formula; space group; case; functional; remark; result
Ga3Al3N5P; No. 8; -; DFT-r2SCAN; -; "a-axis length 12.13 Å; cell parameter along the b axis 3.257 Å; cell parameter along the c axis 7.713 Å"
Ba5Ca(010) surface; No. 38; 8.5 Å thick layer; DFT-r2SCAN; doubtful: the cells may differ in a second way, such as a distortion that only some of them made, so their differences needn't come from the stated change; density of states within about 0.2 eV of the Fermi energy 1.587 states/eV per atom
CsScCdCl6; P312; (11-20) surface, 13.3 Å film; DFT-HSE06; -; specific surface energy 0.15 J m-2
Nb2CrMn(110) surface; No. 225; 6.5 Å thick layer; DFT-PBEsol; -; magnetic moment per atom 0.55 μ_B/atom
TiPdAu; I4mm; -; OFR2; -; "density of states within about 0.2 eV of the Fermi energy 0.487 states/eV per atom; mean Fermi speed 3.844 10⁵ m/s"
CeCoSb2; No. 129; -; PET-OMat-S (machine-learned potential); -; average volume per atom 22.8 Å³ per atom
CaCoGa4; Cmcm; -; DFT-r2SCAN; -; "a-axis length 4.051 Å; cell parameter along the b axis 15.57 Å; cell parameter along the c axis 6.509 Å"
PtNi5GeSi5; No. 6; neutral V_Ni (site 1 of 5), 24-atom supercell, referenced to the pure elements; DFT-PBEsol; -; ΔEf 1.93 eV
hafnium disilicide (HfSi2); No. 15; Pd_Si (next to 4 Hf and 4 Si), substitution level 1/20; SG4; -; substitution energy E_sub -0.34 eV
Hf3Ti2Se10; C2/m; sheet, 2 layers; HSE06+D3; -; "mean nearest-neighbour distance 2.592 Å; height difference Δz between the highest and lowest atoms 9.519 Å; mean spacing of neighbouring layers 6.309 Å"
Y5Rh2Pt; No. 69; neutral V_Y (4-fold site), 32 atoms per supercell; r²SCAN+SOC; -; density of states within about 0.4 eV of the Fermi energy 0.751 states/eV per atom
MnBr2; P63mc; sheet, 1 layer; DFT (LDA); -; E_vac − E_CBM 4.91 eV
ZrTi3V2C6; C2/m; -; GAM; -; density of states within about 0.4 eV of the Fermi energy 0.381 states/eV per atom
InSbSe; No. 6; isolated sheet, 2 monolayers; PET-OMAD-S+D3(BJ) (machine-learned potential); -; cleaving energy 0.54 J m-2
BaCoNiP2; No. 119; -; DFT-PBEsol; -; "density of states within about 0.2 eV of the Fermi energy 0.913 states/eV per atom; shear modulus (VRH average) 41.62 GPa; E_VRH 107.6 GPa; elastic stiffness c11 166.9 GPa; elastic stiffness c12 26.01 GPa; elastic stiffness c13 67.26 GPa"
YFeF6; Fm-3m; (001) surface, 4.1 Å film; DFT-HSE06; -; magnetic moment per atom 0.62 μ_B/atom
Na4MgGe2Se6; No. 5; K_Na (site 4 of 4), substitution level 1/8; DFT-r2SCAN; -; substitution energy E_sub 0.02 eV
TiV5S6; No. 162; -; PET-OMat-S (machine-learned potential); -; "shear modulus (VRH average) 111.0 GPa; E_VRH 268.0 GPa; ω_max(Γ) of the simulation cell 395.4 cm-1; Poisson's ratio from the Hill-averaged bulk and shear moduli 0.207; speed of sound (longitudinal, polycrystalline) 7.720 km s⁻¹; polycrystalline shear wave velocity 4.690 km s⁻¹"
RhCu3(100) surface; No. 139; 3.7 Å thick layer; DFT-r2SCAN; -; "mean nearest-neighbour distance 2.488 Å; film thickness measured between the outermost atomic centers 1.877 Å; closest atom–atom distance 2.482 Å"
vacancy-ordered double perovskite cesium hexabromotellurate; No. 225; neutral V_Br, 36-atom supercell, referenced to the pure elements; DFT (LDA); doubtful: it includes the strain energy of another functional's geometry; ΔEf 2.06 eV
Ti2TaSi6; C222; (001) surface, 19.6 Å film; DFT (LDA); -; density of states within about 0.2 eV of the Fermi energy 0.439 states/eV per atom
ordered BaCu2Sn0.5Ge1.5; No. 115; neutral V_Ge (4-fold site), 30-atom supercell, referenced to the pure elements; DFT-r2SCAN; -; ΔEf 0.78 eV
copper(I) tetracyanoborate (CuBC4N4); No. 215; Br_N, substitution level 1/16; DFT-HSE06; -; substitution energy E_sub 3.47 eV
TaCo2Al; Fm-3m; Ca substituting for Ta, 1 in 8; r²SCAN+rVV10; -; substitution energy E_sub 2.47 eV
GeCSi6; Cmm2; -; GFN1-xTB (tight binding); -; density of states within about 0.4 eV of the Fermi energy 0.131 states/eV per atom
HfRhNiZn(100) surface; No. 119; 4.0 Å thick layer; DFT-HSE06; doubtful: it includes the strain energy of another functional's geometry; specific surface energy 1.93 J m-2
YMn4Si2(100) surface; No. 65; 9.6 Å thick layer; SevenNet-l3i5 (machine-learned potential); -; specific surface energy 1.93 J m-2
Hf4TaSb4; No. 87; -; DFT-r2SCAN; -; "calculated density 10.48 g/cm³; mean nearest-neighbour distance 2.910 Å; a-axis length 10.76 Å; cell parameter along the c axis 3.784 Å; Hf–neighbour distance averaged over the 12 closest atoms 3.204 Å; Ta–neighbour distance averaged over the 12 closest atoms 3.063 Å"
GaPO2S2; No. 1; I_S (site 1 of 2), substitution level 1/12; DFT-PBEsol; -; "net spin magnetization integrated over the cell 1 μ_B; largest single-site spin moment (m_max) 0.131 μ_B"
ordered Rb0.5K0.5CdAs; No. 164; -; DFT-HSE06; -; calculated bandgap energy 0.46 eV
TaRhNiZn; No. 119; Nb_Ta, substitution level 1/8; DFT-r2SCAN; -; "a-axis length 3.884 Å; cell parameter along the c axis 7.254 Å; average distance from the impurity site to the 12 nearest atoms 2.691 Å; volume change per atom 0.062 %"
Ba3PdSn3; No. 2; neutral H_i, 28 atoms per supercell; DFT-PBEsol; -; maximum host-atom displacement 0.220 Å